First-principles data

We ran r2SCAN+rVV10 on MgInBi₂ (space group P4/mmm) and found that its plasma energy ħω_p is 7.32 eV, its square root of the mean-square Fermi velocity is 11.2 ×10⁵ m/s, its ρλ is 10.9 ×10⁻¹⁶ Ω m², its minimum plasma energy ħω_p is 5.91 eV, its largest principal plasma frequency is 7.94 eV and its ρ × λ (best axis) is 9.80 ×10⁻¹⁶ Ω m². When Ca₂InGa₂ (space group Cmmm) is calculated with r2SCAN meta-GGA, the plasma energy ħω_p is 5.71 eV, the square root of the mean-square Fermi velocity is 8.63 ×10⁵ m/s, the ρλ is 13.5 ×10⁻¹⁶ Ω m², the minimum plasma energy ħω_p is 5.01 eV, the largest principal plasma frequency is 6.68 eV and the ρ × λ (best axis) is 10.4 ×10⁻¹⁶ Ω m². When Cu₃GeSe₂S₂ (space group Fmm2) is calculated with r2SCAN meta-GGA, the plasma energy ħω_p is 2.84 eV, the square root of the mean-square Fermi velocity is 3.25 ×10⁵ m/s, the ρλ is 21.5 ×10⁻¹⁶ Ω m², the minimum plasma energy ħω_p is 2.64 eV, the largest principal plasma frequency is 3.15 eV and the ρ × λ (best axis) is 17.2 ×10⁻¹⁶ Ω m². When La₄Sb₂AsP (space group P2/m) is calculated with r2SCAN+rVV10, the plasma energy ħω_p is 0.94 eV, the square root of the mean-square Fermi velocity is 3.87 ×10⁵ m/s, the ρλ is 226 ×10⁻¹⁶ Ω m², the minimum plasma energy ħω_p is 0.88 eV, the largest principal plasma frequency is 1.01 eV and the ρ × λ (best axis) is 205 ×10⁻¹⁶ Ω m².